compound & theory & remark & E$_{c}$ − E$_{F}$ at the interface [eV] & E$_{F}$ − E$_{v}$ at the interface [eV] \\
\hline
WSe$_{2}$ monolayer on a NiSi$_{2}$(110) electrode & r2SCAN+rVV10 with HSE06 band edges & this method failed a lab check: a barrier's change between two contacts, against spectra & 1.21 & 0.540 \\